Relaxed structures from a DFT study of Re at the coincidence interface of Mo(110) with Ti(0001)

They can include metastable forms and reference structures, such as a clean host or a free molecule. Learned potentials proposed many of the starting structures, and made any amorphous part.

A periodic cell (Mo90ReTi56), relaxed in r2SCAN with the first 29 atoms held:
147
Lattice="0 7.7175 0 -13.6428 0 0 -0.4604 0.2847 22.5876" pbc="T T T"
Ti -8.291 3.054 19.287
Ti -9.329 5.986 19.28
Ti -10.351 1.197 19.369
Ti -13.25 1.734 19.386
Ti -2.464 1.994 19.376
Ti -5.329 2.305 19.384
Ti -11.328 4.028 19.397
Ti -0.557 4.403 19.378
Ti -3.414 4.654 19.372
Ti -6.286 5.035 19.383
Ti -12.299 6.763 19.404
Ti -1.513 7.059 19.379
Ti -4.371 7.33 19.373
Ti -7.268 7.846 19.357
Mo -0.627 0.633 21.62
Mo -8.83 0.688 21.631
Mo -3.367 0.73 21.611
Mo -9.736 3.237 21.642
Mo -1.538 3.235 21.611
Mo -4.283 3.332 21.618
Mo -13.357 5.752 21.632
Mo -2.453 5.841 21.608
Mo -7.922 5.859 21.638
Mo -5.194 5.923 21.632
Mo -11.559 0.61 21.684
Mo -6.092 0.772 21.662
Mo -12.452 3.169 21.651
Mo -7.003 3.317 21.664
Mo -10.648 5.784 21.671
Mo -4.737 1.699 1.248
Mo -2.008 1.682 1.229
Mo -0.188 4.238 1.237
Mo -2.917 4.263 1.231
Mo -3.828 6.839 1.239
Mo -1.098 6.818 1.232
Mo -12.922 1.664 1.25
Mo -10.18 1.652 1.285
Mo -7.47 1.694 1.295
Mo -11.093 4.223 1.27
Mo -8.372 4.251 1.302
Mo -5.651 4.277 1.257
Mo -12.011 6.802 1.261
Mo -9.274 6.806 1.302
Mo -6.563 6.848 1.274
Mo -11.118 0.38 3.486
Mo -8.375 0.381 3.49
Mo -5.643 0.385 3.485
Mo -2.923 0.388 3.471
Mo -0.203 0.377 3.47
Mo -12.026 2.949 3.478
Mo -9.291 2.956 3.493
Mo -6.55 2.954 3.489
Mo -3.831 2.963 3.474
Mo -1.111 2.954 3.471
Mo -12.935 5.52 3.474
Mo -10.206 5.528 3.489
Mo -7.461 5.525 3.492
Mo -4.735 5.535 3.476
Mo -2.019 5.529 3.467
Mo -12.948 1.656 5.711
Mo -10.21 1.654 5.704
Mo -7.476 1.659 5.719
Mo -4.749 1.661 5.718
Mo -2.029 1.657 5.71
Mo -11.124 4.226 5.708
Mo -8.386 4.229 5.713
Mo -5.659 4.234 5.721
Mo -2.935 4.232 5.713
Mo -0.217 4.229 5.704
Mo -12.038 6.799 5.707
Mo -9.298 6.801 5.71
Mo -6.564 6.805 5.715
Mo -3.842 6.805 5.716
Mo -1.121 6.802 5.71
Mo -0.221 0.349 7.931
Mo -11.123 0.352 7.917
Mo -8.391 0.372 7.915
Mo -5.669 0.372 7.947
Mo -2.945 0.363 7.947
Mo -12.043 2.918 7.906
Mo -9.309 2.938 7.926
Mo -6.575 2.946 7.941
Mo -3.855 2.939 7.949
Mo -1.127 2.926 7.938
Mo -12.947 5.493 7.927
Mo -10.217 5.502 7.917
Mo -7.49 5.518 7.936
Mo -4.762 5.516 7.949
Mo -2.037 5.504 7.943
Mo -12.947 1.597 10.126
Mo -10.226 1.609 10.114
Mo -2.043 1.633 10.149
Mo -11.13 4.18 10.131
Mo -8.401 4.214 10.119
Mo -0.218 4.179 10.134
Mo -12.058 6.742 10.105
Mo -9.325 6.765 10.123
Mo -1.132 6.764 10.146
Mo -7.51 1.666 10.156
Mo -4.778 1.675 10.157
Mo -2.952 4.225 10.153
Mo -5.69 4.254 10.157
Mo -6.608 6.824 10.152
Mo -3.866 6.808 10.159
Ti -12.059 2.692 12.327
Ti -11.119 7.808 12.337
Ti -13.819 0.252 12.388
Ti -2.946 0.37 12.397
Ti -8.483 0.462 12.388
Ti -5.71 0.482 12.395
Ti -1.105 2.847 12.386
Ti -9.4 3.011 12.375
Ti -3.859 2.995 12.391
Ti -6.634 3.079 12.423
Ti -12.889 5.353 12.369
Re -10.302 5.38 12.356
Ti -2.022 5.465 12.408
Ti -7.663 5.601 12.37
Ti -4.808 5.596 12.396
Ti -11.222 3.981 14.647
Ti -13.183 1.653 14.743
Ti -2.428 2.007 14.738
Ti -5.278 2.409 14.749
Ti -0.495 4.337 14.726
Ti -9.365 6.186 14.673
Ti -12.233 6.674 14.711
Ti -1.465 7.038 14.733
Ti -4.346 7.395 14.748
Ti -7.272 0.346 14.822
Ti -10.252 1.232 14.776
Ti -3.404 4.691 14.751
Ti -6.256 5.2 14.758
Ti -8.291 3.256 14.889
Ti -2.862 0.369 17.049
Ti -6.61 3.496 17.048
Ti -1.897 5.39 17.048
Ti -7.636 6.209 17.022
Ti -5.713 0.767 17.061
Ti -8.647 1.287 17.079
Ti -11.663 2.178 17.063
Ti -0.943 2.675 17.056
Ti -3.813 3.062 17.058
Ti -9.736 4.205 17.065
Ti -12.628 4.919 17.066
Ti -4.773 5.783 17.063
Ti -10.726 7.068 17.057
Ti -13.608 7.661 17.065

A periodic cell (Mo89ReTi56), relaxed in r2SCAN with the first 29 atoms held:
146
Lattice="0 7.7175 0 -13.6428 0 0 -0.4604 0.2847 22.5876" pbc="T T T"
Ti -8.291 3.054 19.287
Ti -9.329 5.986 19.28
Ti -10.351 1.197 19.369
Ti -13.25 1.734 19.386
Ti -2.464 1.994 19.376
Ti -5.329 2.305 19.384
Ti -11.328 4.028 19.397
Ti -0.557 4.403 19.378
Ti -3.414 4.654 19.372
Ti -6.286 5.035 19.383
Ti -12.299 6.763 19.404
Ti -1.513 7.059 19.379
Ti -4.371 7.33 19.373
Ti -7.268 7.846 19.357
Mo -0.627 0.633 21.62
Mo -8.83 0.688 21.631
Mo -3.367 0.73 21.611
Mo -9.736 3.237 21.642
Mo -1.538 3.235 21.611
Mo -4.283 3.332 21.618
Mo -13.357 5.752 21.632
Mo -2.453 5.841 21.608
Mo -7.922 5.859 21.638
Mo -5.194 5.923 21.632
Mo -11.559 0.61 21.684
Mo -6.092 0.772 21.662
Mo -12.452 3.169 21.651
Mo -7.003 3.317 21.664
Mo -10.648 5.784 21.671
Mo -1.996 1.692 1.233
Mo -0.177 4.249 1.24
Mo -2.906 4.272 1.234
Mo -3.815 6.849 1.241
Mo -1.088 6.828 1.236
Mo -12.912 1.675 1.252
Mo -10.167 1.665 1.284
Mo -7.456 1.707 1.297
Mo -4.725 1.708 1.252
Mo -11.082 4.236 1.27
Mo -8.36 4.265 1.305
Mo -5.639 4.287 1.259
Mo -12 6.814 1.264
Mo -9.261 6.82 1.301
Mo -6.55 6.86 1.276
Mo -11.097 0.401 3.488
Mo -8.355 0.405 3.492
Mo -5.619 0.406 3.488
Mo -2.901 0.408 3.478
Mo -0.182 0.397 3.477
Mo -12.005 2.969 3.481
Mo -9.272 2.979 3.494
Mo -6.526 2.977 3.491
Mo -3.806 2.984 3.479
Mo -1.09 2.974 3.477
Mo -12.914 5.538 3.479
Mo -10.186 5.55 3.493
Mo -7.439 5.548 3.49
Mo -1.995 5.55 3.477
Mo -4.713 5.555 3.483
Mo -12.918 1.688 5.714
Mo -10.18 1.687 5.713
Mo -7.439 1.693 5.714
Mo -4.712 1.696 5.725
Mo -1.993 1.686 5.723
Mo -11.095 4.261 5.714
Mo -8.35 4.26 5.71
Mo -5.621 4.275 5.721
Mo -2.899 4.262 5.724
Mo -0.181 4.257 5.718
Mo -12.01 6.834 5.711
Mo -9.267 6.829 5.707
Mo -6.533 6.843 5.722
Mo -3.805 6.839 5.726
Mo -1.088 6.828 5.721
Mo -11.081 0.388 7.906
Mo -8.368 0.427 7.919
Mo -0.169 0.385 7.949
Mo -11.987 2.952 7.927
Mo -9.268 2.988 7.907
Mo -6.532 2.996 7.934
Mo -12.898 5.525 7.942
Mo -10.174 5.548 7.903
Mo -7.454 5.573 7.934
Mo -5.628 0.42 7.95
Mo -2.9 0.403 7.97
Mo -3.806 2.981 7.964
Mo -1.08 2.962 7.959
Mo -1.989 5.538 7.966
Mo -4.72 5.563 7.964
Mo -12.911 1.611 10.126
Re -7.433 1.77 10.091
Mo -8.354 4.292 10.123
Mo -11.998 6.786 10.123
Mo -9.255 6.873 10.142
Mo -6.558 6.927 10.142
Mo -1.986 1.646 10.177
Mo -10.161 1.692 10.152
Mo -4.733 1.743 10.166
Mo -13.806 4.176 10.153
Mo -11.074 4.243 10.154
Mo -2.905 4.25 10.178
Mo -5.645 4.331 10.151
Mo -1.076 6.764 10.169
Mo -3.822 6.856 10.174
Ti -2.898 0.379 12.416
Ti -5.763 0.637 12.392
Ti -8.64 1.183 12.379
Ti -11.726 2.246 12.435
Ti -0.985 2.761 12.421
Ti -3.848 3.031 12.414
Ti -6.712 3.315 12.361
Ti -12.716 5.053 12.412
Ti -1.947 5.436 12.417
Ti -4.808 5.685 12.41
Ti -7.682 6.045 12.397
Ti -13.67 7.781 12.411
Ti -9.715 4.147 12.537
Ti -10.71 7.047 12.496
Ti -7.331 0.258 14.691
Ti -10.345 1.092 14.723
Ti -13.247 1.59 14.746
Ti -2.479 2.009 14.737
Ti -5.38 2.447 14.704
Ti -8.29 3.076 14.711
Ti -11.377 3.844 14.748
Ti -0.563 4.321 14.74
Ti -3.445 4.713 14.737
Ti -6.368 5.187 14.693
Ti -9.321 5.971 14.745
Ti -12.314 6.585 14.745
Ti -1.517 7.028 14.733
Ti -4.415 7.433 14.726
Ti -5.757 0.783 17.042
Ti -6.685 3.507 17.038
Ti -4.805 5.774 17.049
Ti -2.885 0.362 17.052
Ti -8.657 1.286 17.054
Ti -11.674 2.118 17.089
Ti -0.952 2.661 17.059
Ti -3.848 3.061 17.055
Ti -9.69 4.133 17.053
Ti -12.641 4.9 17.093
Ti -1.919 5.379 17.054
Ti -7.636 6.245 17.05
Ti -10.717 7.023 17.071
Ti -13.63 7.642 17.079

A periodic cell (Mo89ReTi56), relaxed in r2SCAN with the first 29 atoms held:
146
Lattice="0 7.7175 0 -13.6428 0 0 -0.4604 0.2847 22.5876" pbc="T T T"
Ti -8.291 3.054 19.287
Ti -9.329 5.986 19.28
Ti -10.351 1.197 19.369
Ti -13.25 1.734 19.386
Ti -2.464 1.994 19.376
Ti -5.329 2.305 19.384
Ti -11.328 4.028 19.397
Ti -0.557 4.403 19.378
Ti -3.414 4.654 19.372
Ti -6.286 5.035 19.383
Ti -12.299 6.763 19.404
Ti -1.513 7.059 19.379
Ti -4.371 7.33 19.373
Ti -7.268 7.846 19.357
Mo -0.627 0.633 21.62
Mo -8.83 0.688 21.631
Mo -3.367 0.73 21.611
Mo -9.736 3.237 21.642
Mo -1.538 3.235 21.611
Mo -4.283 3.332 21.618
Mo -13.357 5.752 21.632
Mo -2.453 5.841 21.608
Mo -7.922 5.859 21.638
Mo -5.194 5.923 21.632
Mo -11.559 0.61 21.684
Mo -6.092 0.772 21.662
Mo -12.452 3.169 21.651
Mo -7.003 3.317 21.664
Mo -10.648 5.784 21.671
Mo -1.998 1.698 1.233
Mo -2.907 4.278 1.233
Mo -0.179 4.255 1.24
Mo -1.088 6.834 1.235
Mo -3.816 6.855 1.242
Mo -12.913 1.68 1.252
Mo -10.167 1.672 1.284
Mo -7.457 1.714 1.297
Mo -4.726 1.714 1.252
Mo -11.082 4.242 1.269
Mo -8.36 4.271 1.305
Mo -5.64 4.293 1.26
Mo -12 6.82 1.263
Mo -9.261 6.826 1.301
Mo -6.55 6.866 1.277
Mo -11.098 0.412 3.488
Mo -8.356 0.416 3.491
Mo -5.621 0.417 3.49
Mo -2.904 0.419 3.479
Mo -0.184 0.407 3.476
Mo -12.007 2.98 3.48
Mo -9.273 2.991 3.493
Mo -6.528 2.987 3.493
Mo -3.81 2.994 3.481
Mo -1.093 2.984 3.475
Mo -12.916 5.55 3.477
Mo -10.187 5.561 3.493
Mo -7.44 5.559 3.493
Mo -4.715 5.566 3.483
Mo -1.998 5.56 3.477
Mo -12.922 1.704 5.71
Mo -10.184 1.701 5.707
Mo -7.445 1.712 5.719
Mo -4.716 1.713 5.728
Mo -1.998 1.701 5.723
Mo -11.098 4.278 5.711
Mo -8.352 4.279 5.711
Mo -5.626 4.288 5.727
Mo -2.903 4.277 5.724
Mo -0.185 4.274 5.715
Mo -9.265 6.847 5.71
Mo -1.091 6.843 5.719
Mo -12.011 6.85 5.711
Mo -6.534 6.864 5.72
Mo -3.808 6.853 5.726
Mo -11.083 0.414 7.904
Mo -0.172 0.404 7.946
Mo -8.372 0.45 7.929
Mo -11.993 2.976 7.916
Mo -9.281 3.016 7.909
Mo -6.543 3.017 7.945
Mo -12.902 5.544 7.937
Mo -10.179 5.572 7.9
Mo -7.452 5.593 7.934
Mo -5.633 0.441 7.959
Mo -2.903 0.418 7.968
Mo -3.813 3.002 7.97
Mo -1.084 2.981 7.954
Mo -4.72 5.58 7.963
Mo -1.992 5.557 7.964
Mo -12.914 1.644 10.117
Mo -7.465 1.808 10.125
Mo -13.815 4.199 10.146
Mo -11.075 4.274 10.146
Re -8.346 4.363 10.091
Mo -11.995 6.821 10.131
Mo -9.269 6.878 10.139
Mo -6.556 6.943 10.143
Mo -10.167 1.741 10.153
Mo -1.993 1.661 10.174
Mo -4.737 1.757 10.17
Mo -2.902 4.265 10.179
Mo -5.649 4.361 10.162
Mo -1.076 6.782 10.165
Mo -3.821 6.869 10.177
Ti -2.889 0.381 12.415
Ti -5.748 0.632 12.408
Ti -8.63 1.072 12.415
Ti -0.976 2.75 12.415
Ti -3.838 3.034 12.415
Ti -6.703 3.311 12.384
Ti -9.602 3.973 12.416
Ti -12.689 5.015 12.415
Ti -1.931 5.435 12.421
Ti -4.792 5.686 12.417
Ti -7.656 6.016 12.371
Ti -13.665 7.765 12.407
Ti -11.707 2.164 12.45
Ti -10.7 6.959 12.525
Ti -7.323 0.21 14.704
Ti -10.32 1.045 14.729
Ti -13.243 1.581 14.744
Ti -2.468 2.001 14.736
Ti -5.368 2.429 14.715
Ti -8.28 3.026 14.702
Ti -11.329 3.83 14.715
Ti -0.546 4.3 14.739
Ti -3.433 4.699 14.741
Ti -6.352 5.166 14.699
Ti -9.285 5.891 14.722
Ti -1.511 7.021 14.734
Ti -4.398 7.416 14.733
Ti -12.326 6.567 14.751
Ti -5.752 0.77 17.045
Ti -6.681 3.496 17.042
Ti -9.68 4.113 17.042
Ti -1.906 5.372 17.05
Ti -2.877 0.355 17.053
Ti -8.647 1.275 17.066
Ti -11.667 2.106 17.082
Ti -0.949 2.65 17.061
Ti -3.842 3.052 17.056
Ti -12.626 4.88 17.088
Ti -4.799 5.765 17.05
Ti -7.638 6.229 17.053
Ti -10.701 6.995 17.066
Ti -13.62 7.633 17.08

A periodic cell (Mo89ReTi56), relaxed in r2SCAN with the first 29 atoms held:
146
Lattice="0 7.7175 0 -13.6428 0 0 -0.4604 0.2847 22.5876" pbc="T T T"
Ti -8.291 3.054 19.287
Ti -9.329 5.986 19.28
Ti -10.351 1.197 19.369
Ti -13.25 1.734 19.386
Ti -2.464 1.994 19.376
Ti -5.329 2.305 19.384
Ti -11.328 4.028 19.397
Ti -0.557 4.403 19.378
Ti -3.414 4.654 19.372
Ti -6.286 5.035 19.383
Ti -12.299 6.763 19.404
Ti -1.513 7.059 19.379
Ti -4.371 7.33 19.373
Ti -7.268 7.846 19.357
Mo -0.627 0.633 21.62
Mo -8.83 0.688 21.631
Mo -3.367 0.73 21.611
Mo -9.736 3.237 21.642
Mo -1.538 3.235 21.611
Mo -4.283 3.332 21.618
Mo -13.357 5.752 21.632
Mo -2.453 5.841 21.608
Mo -7.922 5.859 21.638
Mo -5.194 5.923 21.632
Mo -11.559 0.61 21.684
Mo -6.092 0.772 21.662
Mo -12.452 3.169 21.651
Mo -7.003 3.317 21.664
Mo -10.648 5.784 21.671
Mo -1.998 1.699 1.233
Mo -2.908 4.279 1.234
Mo -0.179 4.256 1.24
Mo -1.089 6.835 1.235
Mo -3.816 6.856 1.241
Mo -12.913 1.682 1.252
Mo -10.168 1.673 1.284
Mo -7.457 1.715 1.297
Mo -4.727 1.715 1.252
Mo -11.082 4.243 1.269
Mo -8.36 4.272 1.305
Mo -5.64 4.295 1.26
Mo -12 6.822 1.263
Mo -9.262 6.828 1.301
Mo -6.551 6.867 1.278
Mo -11.099 0.414 3.488
Mo -8.357 0.419 3.492
Mo -5.621 0.419 3.489
Mo -2.905 0.421 3.478
Mo -0.185 0.41 3.476
Mo -12.007 2.982 3.481
Mo -9.274 2.993 3.492
Mo -6.529 2.99 3.494
Mo -3.81 2.997 3.481
Mo -1.093 2.987 3.476
Mo -12.918 5.552 3.476
Mo -10.188 5.564 3.493
Mo -7.441 5.562 3.493
Mo -4.716 5.568 3.485
Mo -1.999 5.563 3.476
Mo -12.922 1.707 5.712
Mo -10.182 1.706 5.712
Mo -7.444 1.717 5.714
Mo -4.716 1.715 5.726
Mo -1.998 1.704 5.722
Mo -11.102 4.28 5.707
Mo -8.356 4.284 5.713
Mo -5.627 4.293 5.728
Mo -2.905 4.28 5.724
Mo -0.186 4.278 5.715
Mo -1.092 6.847 5.719
Mo -12.013 6.854 5.71
Mo -9.267 6.851 5.71
Mo -6.538 6.865 5.725
Mo -3.809 6.856 5.726
Mo -11.085 0.416 7.902
Mo -0.173 0.407 7.947
Mo -8.374 0.452 7.928
Mo -11.991 2.982 7.917
Mo -9.284 3.021 7.91
Mo -6.544 3.02 7.944
Mo -12.904 5.549 7.936
Mo -10.186 5.581 7.901
Mo -7.46 5.6 7.937
Mo -5.631 0.443 7.956
Mo -2.902 0.423 7.968
Mo -3.813 3.004 7.967
Mo -1.085 2.987 7.954
Mo -4.723 5.586 7.966
Mo -1.993 5.561 7.964
Mo -12.914 1.65 10.115
Mo -7.454 1.799 10.114
Mo -13.812 4.206 10.143
Mo -8.363 4.362 10.108
Mo -11.992 6.822 10.126
Re -9.264 6.912 10.123
Mo -6.559 6.958 10.147
Mo -10.175 1.721 10.156
Mo -1.992 1.667 10.173
Mo -4.735 1.761 10.17
Mo -11.077 4.294 10.157
Mo -2.907 4.271 10.178
Mo -5.65 4.363 10.159
Mo -1.08 6.787 10.166
Mo -3.818 6.875 10.178
Ti -2.883 0.388 12.418
Ti -5.745 0.641 12.413
Ti -8.629 1.101 12.4
Ti -11.711 2.153 12.45
Ti -0.976 2.752 12.414
Ti -3.838 3.041 12.414
Ti -6.698 3.322 12.392
Ti -12.696 5.009 12.417
Ti -1.936 5.436 12.42
Ti -4.796 5.694 12.416
Ti -7.675 6.037 12.376
Ti -13.653 7.764 12.406
Ti -9.627 3.977 12.483
Ti -10.644 6.903 12.469
Ti -7.326 0.215 14.7
Ti -10.318 1.033 14.716
Ti -13.252 1.581 14.748
Ti -2.47 2.007 14.737
Ti -5.364 2.433 14.716
Ti -8.277 3.014 14.715
Ti -11.339 3.82 14.722
Ti -0.551 4.306 14.739
Ti -3.437 4.703 14.74
Ti -6.358 5.173 14.698
Ti -9.286 5.891 14.723
Ti -12.307 6.572 14.734
Ti -1.505 7.02 14.732
Ti -4.397 7.418 14.734
Ti -5.753 0.773 17.044
Ti -6.68 3.497 17.044
Ti -2.874 0.357 17.051
Ti -8.651 1.271 17.066
Ti -11.664 2.102 17.082
Ti -0.947 2.652 17.061
Ti -3.84 3.053 17.058
Ti -9.681 4.114 17.05
Ti -12.626 4.883 17.086
Ti -1.91 5.372 17.051
Ti -4.8 5.765 17.051
Ti -7.635 6.231 17.056
Ti -10.703 6.996 17.061
Ti -13.618 7.63 17.077

A periodic cell (Mo89ReTi56), relaxed in r2SCAN with the first 29 atoms held:
146
Lattice="0 7.7175 0 -13.6428 0 0 -0.4604 0.2847 22.5876" pbc="T T T"
Ti -8.291 3.054 19.287
Ti -9.329 5.986 19.28
Ti -10.351 1.197 19.369
Ti -13.25 1.734 19.386
Ti -2.464 1.994 19.376
Ti -5.329 2.305 19.384
Ti -11.328 4.028 19.397
Ti -0.557 4.403 19.378
Ti -3.414 4.654 19.372
Ti -6.286 5.035 19.383
Ti -12.299 6.763 19.404
Ti -1.513 7.059 19.379
Ti -4.371 7.33 19.373
Ti -7.268 7.846 19.357
Mo -0.627 0.633 21.62
Mo -8.83 0.688 21.631
Mo -3.367 0.73 21.611
Mo -9.736 3.237 21.642
Mo -1.538 3.235 21.611
Mo -4.283 3.332 21.618
Mo -13.357 5.752 21.632
Mo -2.453 5.841 21.608
Mo -7.922 5.859 21.638
Mo -5.194 5.923 21.632
Mo -11.559 0.61 21.684
Mo -6.092 0.772 21.662
Mo -12.452 3.169 21.651
Mo -7.003 3.317 21.664
Mo -10.648 5.784 21.671
Mo -1.998 1.696 1.233
Mo -2.908 4.276 1.234
Mo -0.179 4.252 1.24
Mo -1.089 6.831 1.235
Mo -3.816 6.853 1.242
Mo -12.913 1.678 1.251
Mo -10.168 1.668 1.284
Mo -7.457 1.711 1.297
Mo -4.727 1.712 1.251
Mo -11.082 4.239 1.269
Mo -8.361 4.268 1.305
Mo -5.64 4.291 1.26
Mo -12.001 6.817 1.264
Mo -9.262 6.823 1.301
Mo -6.551 6.863 1.278
Mo -11.099 0.406 3.488
Mo -8.358 0.411 3.493
Mo -5.622 0.411 3.49
Mo -2.905 0.412 3.477
Mo -0.185 0.402 3.475
Mo -12.007 2.974 3.48
Mo -9.273 2.985 3.494
Mo -6.53 2.981 3.493
Mo -3.81 2.988 3.481
Mo -1.094 2.979 3.475
Mo -12.917 5.544 3.475
Mo -10.188 5.556 3.493
Mo -7.442 5.554 3.494
Mo -4.716 5.559 3.484
Mo -1.999 5.554 3.476
Mo -12.924 1.696 5.711
Mo -10.186 1.697 5.712
Mo -7.445 1.702 5.717
Mo -4.715 1.703 5.725
Mo -1.997 1.692 5.723
Mo -11.1 4.273 5.708
Mo -8.355 4.271 5.711
Mo -5.625 4.279 5.726
Mo -2.902 4.267 5.725
Mo -0.185 4.264 5.717
Mo -12.015 6.844 5.71
Mo -9.271 6.842 5.712
Mo -3.808 6.843 5.725
Mo -1.093 6.832 5.716
Mo -6.537 6.851 5.724
Mo -11.095 0.404 7.907
Mo -8.376 0.44 7.925
Mo -0.179 0.394 7.944
Mo -11.996 2.964 7.921
Mo -9.285 3.003 7.906
Mo -6.542 3.005 7.941
Mo -12.905 5.536 7.94
Mo -10.189 5.559 7.902
Mo -7.46 5.584 7.935
Mo -5.63 0.428 7.953
Mo -2.903 0.409 7.967
Mo -3.809 2.988 7.968
Mo -1.081 2.969 7.956
Mo -1.989 5.545 7.968
Mo -4.72 5.571 7.962
Re -12.92 1.623 10.108
Mo -10.186 1.71 10.15
Mo -7.446 1.786 10.114
Mo -8.353 4.332 10.11
Mo -11.998 6.818 10.132
Mo -9.272 6.875 10.142
Mo -6.552 6.939 10.142
Mo -1.986 1.656 10.175
Mo -4.734 1.754 10.169
Mo -13.801 4.184 10.152
Mo -11.091 4.248 10.152
Mo -2.9 4.264 10.176
Mo -5.642 4.353 10.158
Mo -1.072 6.783 10.164
Mo -3.816 6.871 10.176
Ti -2.885 0.389 12.417
Ti -5.749 0.642 12.412
Ti -8.639 1.13 12.407
Ti -11.74 2.19 12.414
Ti -0.966 2.761 12.405
Ti -3.832 3.04 12.413
Ti -6.693 3.328 12.399
Ti -12.71 5.053 12.413
Ti -1.933 5.44 12.415
Ti -4.791 5.692 12.413
Ti -7.657 6.046 12.396
Ti -13.653 7.805 12.383
Ti -9.636 4.02 12.478
Ti -10.655 6.931 12.526
Ti -7.336 0.234 14.702
Ti -10.327 1.064 14.72
Ti -13.248 1.588 14.743
Ti -2.464 2.011 14.733
Ti -5.359 2.437 14.716
Ti -8.28 3.036 14.719
Ti -11.344 3.838 14.718
Ti -0.551 4.305 14.739
Ti -3.434 4.709 14.738
Ti -6.348 5.184 14.703
Ti -9.283 5.899 14.742
Ti -12.323 6.58 14.742
Ti -1.501 7.025 14.723
Ti -4.4 7.42 14.732
Ti -2.874 0.36 17.049
Ti -5.752 0.775 17.043
Ti -6.679 3.5 17.043
Ti -1.907 5.378 17.049
Ti -8.65 1.275 17.067
Ti -11.667 2.111 17.078
Ti -0.948 2.655 17.061
Ti -3.838 3.057 17.056
Ti -9.683 4.115 17.05
Ti -12.626 4.887 17.087
Ti -4.795 5.768 17.054
Ti -7.632 6.234 17.058
Ti -10.707 7.005 17.064
Ti -13.621 7.635 17.077

A periodic cell (Mo89ReTi56), relaxed in r2SCAN with the first 29 atoms held:
146
Lattice="0 7.7175 0 -13.6428 0 0 -0.4604 0.2847 22.5876" pbc="T T T"
Ti -8.291 3.054 19.287
Ti -9.329 5.986 19.28
Ti -10.351 1.197 19.369
Ti -13.25 1.734 19.386
Ti -2.464 1.994 19.376
Ti -5.329 2.305 19.384
Ti -11.328 4.028 19.397
Ti -0.557 4.403 19.378
Ti -3.414 4.654 19.372
Ti -6.286 5.035 19.383
Ti -12.299 6.763 19.404
Ti -1.513 7.059 19.379
Ti -4.371 7.33 19.373
Ti -7.268 7.846 19.357
Mo -0.627 0.633 21.62
Mo -8.83 0.688 21.631
Mo -3.367 0.73 21.611
Mo -9.736 3.237 21.642
Mo -1.538 3.235 21.611
Mo -4.283 3.332 21.618
Mo -13.357 5.752 21.632
Mo -2.453 5.841 21.608
Mo -7.922 5.859 21.638
Mo -5.194 5.923 21.632
Mo -11.559 0.61 21.684
Mo -6.092 0.772 21.662
Mo -12.452 3.169 21.651
Mo -7.003 3.317 21.664
Mo -10.648 5.784 21.671
Mo -1.997 1.692 1.233
Mo -0.178 4.248 1.24
Mo -2.906 4.272 1.234
Mo -3.815 6.849 1.241
Mo -1.088 6.828 1.236
Mo -12.913 1.674 1.252
Mo -10.167 1.664 1.284
Mo -7.457 1.707 1.297
Mo -4.725 1.708 1.252
Mo -11.082 4.235 1.27
Mo -8.36 4.264 1.305
Mo -5.639 4.287 1.26
Mo -12 6.813 1.264
Mo -9.262 6.819 1.301
Mo -6.55 6.859 1.277
Mo -11.097 0.399 3.487
Mo -8.355 0.403 3.492
Mo -5.62 0.404 3.489
Mo -2.901 0.406 3.479
Mo -0.183 0.395 3.477
Mo -12.006 2.966 3.479
Mo -9.273 2.978 3.495
Mo -6.528 2.975 3.492
Mo -3.807 2.981 3.481
Mo -1.091 2.971 3.477
Mo -12.916 5.537 3.477
Mo -10.187 5.548 3.493
Mo -7.441 5.546 3.493
Mo -1.997 5.547 3.475
Mo -4.713 5.552 3.484
Mo -12.918 1.684 5.715
Mo -10.183 1.689 5.708
Mo -7.441 1.691 5.715
Mo -4.712 1.693 5.725
Mo -1.994 1.681 5.725
Mo -11.101 4.262 5.712
Mo -8.354 4.26 5.712
Mo -5.624 4.269 5.725
Mo -2.9 4.258 5.725
Mo -0.184 4.25 5.714
Mo -12.012 6.832 5.712
Mo -9.268 6.831 5.711
Mo -6.533 6.84 5.721
Mo -3.805 6.834 5.725
Mo -1.087 6.823 5.722
Mo -11.084 0.382 7.909
Mo -8.372 0.423 7.919
Mo -5.626 0.416 7.949
Mo -11.991 2.949 7.929
Mo -9.281 2.985 7.904
Mo -6.539 2.993 7.939
Mo -12.905 5.523 7.942
Mo -10.184 5.544 7.901
Mo -7.458 5.572 7.934
Mo -2.897 0.396 7.97
Mo -0.169 0.38 7.951
Mo -3.807 2.979 7.965
Mo -1.077 2.957 7.962
Mo -1.989 5.535 7.967
Mo -4.718 5.558 7.96
Mo -12.896 1.596 10.13
Mo -7.441 1.762 10.105
Mo -11.079 4.246 10.149
Mo -8.354 4.305 10.117
Re -12.003 6.762 10.108
Mo -9.275 6.855 10.139
Mo -6.544 6.922 10.137
Mo -1.984 1.649 10.175
Mo -10.178 1.674 10.158
Mo -4.727 1.744 10.166
Mo -13.802 4.178 10.153
Mo -5.641 4.34 10.154
Mo -2.899 4.257 10.178
Mo -1.068 6.761 10.173
Mo -3.819 6.861 10.176
Ti -2.89 0.388 12.416
Ti -5.75 0.651 12.408
Ti -8.655 1.183 12.42
Ti -11.748 2.292 12.434
Ti -0.986 2.77 12.414
Ti -3.843 3.039 12.413
Ti -6.702 3.339 12.39
Ti -12.713 5.094 12.394
Ti -1.944 5.448 12.421
Ti -4.804 5.695 12.416
Ti -7.678 6.078 12.39
Ti -13.659 7.797 12.399
Ti -9.664 4.096 12.507
Ti -10.748 7.062 12.457
Ti -7.33 0.263 14.705
Ti -10.353 1.098 14.716
Ti -13.249 1.596 14.745
Ti -2.477 2.019 14.736
Ti -5.373 2.457 14.711
Ti -8.292 3.078 14.721
Ti -11.367 3.862 14.735
Ti -0.551 4.322 14.733
Ti -3.445 4.716 14.738
Ti -6.371 5.203 14.697
Ti -9.323 5.975 14.725
Ti -12.321 6.596 14.745
Ti -1.509 7.038 14.73
Ti -4.405 7.437 14.729
Ti -5.755 0.785 17.044
Ti -6.681 3.509 17.043
Ti -9.691 4.143 17.048
Ti -1.914 5.384 17.05
Ti -4.804 5.778 17.049
Ti -2.881 0.366 17.053
Ti -8.658 1.29 17.061
Ti -11.67 2.123 17.084
Ti -0.95 2.666 17.059
Ti -3.844 3.064 17.058
Ti -12.638 4.9 17.091
Ti -7.642 6.245 17.052
Ti -10.711 7.024 17.063
Ti -13.628 7.648 17.08
